compound  case  method  remark  anharmonic frequency (Morse estimate) [cm^-1]
β-Si3N4(0001) with 6.0 NH2 and 6.0 NH per nm²  band of the antisymmetric N-H stretch of weakly hydrogen-bonded NH2 bonded to Hf and Si (one mode per cell) at the reacting site before the step N-HfCl2(NH2)* + NH3 → N-HfCl(NH2)2* + HCl (earlier: HfCl4 binds at N-H and loses Cl as HCl, then NH3 replaces the grafted group's Cl with NH2, releasing HCl), 1.5 nm² cell  r2SCAN+rVV10  such values missed their lab check in r2SCAN+rVV10; rough for a hydrogen-bonded group  3423
(101)-oriented alpha-cristobalite SiO2 with 4.9 Q3 Si-OH surface sites per nm²  band of the O-H stretch of weakly hydrogen-bonded OH bonded to Si (the lower in wavenumber of 2 such; 2 modes per cell) at the reacting site before the step O-H* + MoCl5 → O-MoCl4* + HCl, 1.6 nm² cell  r2SCAN+rVV10  such values missed their lab check in r2SCAN+rVV10; rough for a hydrogen-bonded group  3499